Calculated properties

PET-MAD, in a cluster expansion on structures that the potential relaxed and DFT didn't gives La$_{5}$AsS$_{4}$ (space group I4/mmm, No. 139) (pair: As S) a fraction of antisite defects at 1000 K (ML potential cluster expansion) of 80 % and an E$_{ord}$ (MLIP-CE) of -7 meV/atom. PET-MAD, in a cluster expansion on structures that the potential relaxed and DFT didn't gives ordered MgSe$_{0.2}$S$_{0.8}$ (space group I4/mmm, No. 139) (pair: S Se) a fraction of antisite defects at 1000 K (ML potential cluster expansion) of 80 % and an E$_{ord}$ (MLIP-CE) of -2 meV/atom. PET-MAD, in a cluster expansion on structures that the potential relaxed and DFT didn't gives ordered Sn$_{0.875}$Ge$_{0.125}$O$_{2}$ (space group Immm, No. 71) (pair: Ge Sn) a fraction of antisite defects at 1000 K (ML potential cluster expansion) of 87.5 % and an E$_{ord}$ (MLIP-CE) of -2 meV/atom. PET-MAD, in a cluster expansion on structures that the potential relaxed and DFT didn't gives Ti5CN4 (space group R-3m) (pair: C N) a fraction of antisite defects at 1000 K (ML potential cluster expansion) of 80 % and an E$_{ord}$ (MLIP-CE) of -4 meV/atom.